formula; space group; system; functional; bulk modulus [GPa]
NaHgS; C2/m, #12; -; PET-MAD-S 1.6 (machine-learned potential); 16
TlZnSbBr6; P312, #149; -; PBEsol; 18
ZrRhGa; P-6m2; -; r2SCAN; 158
Zr3VIn2C2; P3m1, #156; -; PBEsol; 133
TiPt7; Fm-3m, #225; -; PET-OMat-S (machine-learned potential); 232
Sn3Ge3Se5Te; P3m1, #156; -; MACE-MPA-0 (machine-learned potential); 26
TiSeS4; P2/m, #10; on the lattice of ZrSeS4; r²SCAN+D3(BJ); 23
Zr2VW3; P4/mmm, #123; -; PBEsol; 191
PbHg3S2Se2; Fmm2, #42; -; PET-OMat-S (machine-learned potential); 40
TaMnNi2; P4/mmm, #123; -; r2SCAN; 201
MgZn3S2Te2; R3m, #160; -; PET-MAD-S 1.6 (machine-learned potential); 53
Co3Ni2Cu2; R3m; -; EAM (force field); 155
Sr2SiO4 (distrontium silicate); I4/mmm, #139; -; rigid-ion Morse (force field); 132
MgTa2B6; P6/mmm, #191; -; PBEsol; 267
Zn2Cd4Se3Te3; Cm; -; PET-OMat-S (machine-learned potential); 42
Fe3Mn2Ni5; P3m1, #156; -; MACE-MPA-0 (machine-learned potential); 173
CaYCu2Ga; Imm2, #44; on the lattice of CaYIr2Ga; PBEsol; 62
MgLa2Zn3Al4; P-4m2; -; PET-OMAD-S (machine-learned potential); 65
Pt2NiCuAl6; P3m1, #156; -; MACE-MPA-0 (machine-learned potential); 144
Al6Pb5; R-3c, #167; -; PBEsol; 43
IrPt5; C2/m; at 16 GPa; MACE-MPA-0 (machine-learned potential); 352
SiBr3; R-3; -; PET-OMat-S+D3(BJ) (machine-learned potential); 7
RbZnP; P-6m2, #187; -; optB88-vdW; 48
Cd3Be2S5; Imm2, #44; -; r2SCAN; 72
InAlS3; R3c, #161; -; MACE-MPA-0 (machine-learned potential); 81
Pt5Ni7; Cm, #8; -; EAM (force field); 202
Mo2RhAl; P4/mmm, #123; -; HSE06; 241
FrKGaAgCl6; F-43m, #216; -; PBEsol; 35
Ir2Pb; Pnma, #62; -; r2SCAN; 172
ordered GaAs0.75Sb0.25; P-43m, #215; -; WC; 62
CdAl7; Fm-3m, #225; -; GAM; 107
SrAu3Ga2; P6/mmm; -; r2SCAN; 86